Computed values

1. Bi2ErO4Cl in No. 123, missing oxygen atom (v_O), under the most favorable growth conditions for the defect: r2SCAN with HSE06 band edges (remark: further charges may be stable) defect formation enthalpy with the Fermi energy at midgap -0.69 eV
2. HfSiO4 in I41/amd, interstitial P, in the growth that favours it most: r2SCAN with HSE06 band edges (remark: further charges may be stable) defect formation enthalpy with the Fermi energy at midgap 7.00 eV
3. CdCa9O10 in No. 12, antisite calcium on the cadmium sublattice (Ca_Cd), under the most favorable growth conditions for the defect: r2SCAN with HSE06 band edges (remark: further charges may be stable) defect formation enthalpy with the Fermi energy at midgap 0.00 eV
4. ordered GeSe0.75S0.25 in No. 2, substitutional chromium on the germanium site (Cr_Ge), 2i site at (0.24, 0.62, 0.62), under the growth conditions most favorable for the defect: r2SCAN+rVV10 with HSE06 band edges defect formation enthalpy with the Fermi energy at midgap 1.37 eV
5. brownmillerite In2Sr2O5, antisite strontium on the indium sublattice (Sr_In), 4b site (0.25, 0.56, 0.03), under growth conditions most favorable to the defect: r2SCAN with HSE06 band edges (remark: further charges may be stable) defect formation enthalpy with the Fermi energy at midgap 0.75 eV
6. Li2MgBr4 in Cmmm, Cu on Mg's site, in the growth that favours it most: r2SCAN with HSE06 band edges defect formation enthalpy with the Fermi energy at midgap 0.77 eV
7. Nd4Na5Si4O16F in No. 82, substitutional phosphorus on the silicon site (P_Si), under the most favorable growth conditions for the defect: r2SCAN with HSE06 band edges defect formation enthalpy with the Fermi energy at midgap -0.58 eV
8. MoSeS in P-6m2, N on Se's site, in the growth that favours it most: r2SCAN+rVV10 with HSE06 band edges (remark: further charges may be stable) defect formation enthalpy with the Fermi energy at midgap 1.18 eV
9. AgNa3O2 in No. 72, missing silver atom (v_Ag), under the most favorable growth conditions for the defect: r2SCAN with HSE06 band edges (remark: further charges may be stable) defect formation enthalpy with the Fermi energy at midgap 0.70 eV
10. brannerite-type ZnV2O6 in C2/m, Cl on O's site, site 4i at 0.35 0 0.89, in the growth that favours it most: r2SCAN with HSE06 band edges defect formation enthalpy with the Fermi energy at midgap 0.67 eV
11. MgBa3Sb2O9 in No. 194, substitutional potassium on the barium site (K_Ba), Wyckoff position 4f (1/3, 2/3, 0.09), most favorable growth conditions for the defect: r2SCAN with HSE06 band edges (remark: further charges may be stable) defect formation enthalpy with the Fermi energy at midgap -0.14 eV
12. CuYTe2 in No. 156, substitutional zirconium on the yttrium site (Zr_Y), under the most favorable growth conditions for the defect: r2SCAN+rVV10 with HSE06 band edges defect formation enthalpy with the Fermi energy at midgap 1.05 eV